DFT results

Within r2SCAN, NbNi [P2_1/m, #11] is found to have a lowest optical phonon at the zone centre (negative if imaginary) of 94.56 cm⁻¹.